Simulation summary

1. CuInTe2 (No. 122): the relaxation of a second structure type (r2SCAN+rVV10) calculated Kohn–Sham gap of the α-NaFeO2-type polymorph 0.00 eV